Calculated properties

ZrTiPdAu (P4mm) | r2SCAN meta-GGA | total magnetic moment per atom: 0.0 μB/atom